Simulation summary

Formula; Symmetry; Case; Method; Remark; Lowest q = 0 optical phonon frequency ν_opt (minus sign if imaginary) [1/cm]
platinum diselenide; P-3m1, trigonal; at the lattice parameters of PtS2; DFT (LDA); -; 192.0
HfTiO4; I-4m2; +1.5% biaxial strain in the (001) plane, other dimensions held; PET-MAD-S 1.6 (machine-learned potential); -; -206.6
GaHF; F-43m, cubic; pressurized to 12 GPa; MACE-MPA-0 (machine-learned potential); -; -113.7
L10 AuCu; P4/mmm; +1% biaxial strain in the (001) plane; DFT-PBE; -; 145.7
AuCu3-type YSn3; -; uniaxial [111] strain of -3.6%; DFT-PBEsol; -; 75.60
TlAl2CAs; P4mm; -; DFT (LDA); -; 65.05
GeSi5N8; Pm, monoclinic; -; PET-MAD-S 1.6 (machine-learned potential); -; 155.5
anatase (titanium dioxide); -; -1% equibiaxial strain in (100); Buckingham (force field); -; 224.2
Al4P3As; Amm2; -3.6% biaxial strain in the (001) plane; DFT-PBE; -; 76.75
brucite-type H2CdO2; -; -2.4% equibiaxial strain in (0001); r²SCAN+D4; -; 259.5
HfSnO2; P321; -; CHGNet 0.3.0 (machine-learned potential); doubtful: it relaxed to a cell whose proportions differ from the given one's by over 8%; -181.7
In3SbP2; Cc; -; MACE-MPA-0+D3(BJ) (machine-learned potential); -; 43.20
chalcopyrite copper gallium diselenide; -; uniaxial [110] strain of -1%; MACE-MPA-0 (machine-learned potential); -; 64.25
palladium diarsenide; C2/c, monoclinic; -; DFT (LDA); -; 67.37
Hg3SeTe2; P3m1; -; Stillinger-Weber (force field); -; 32.68
barium silver zirconium telluride BaAg2ZrTe4; Cmm2, orthorhombic; [100] axis strained by +3%, remaining dimensions unchanged; DFT-PBE; -; 21.59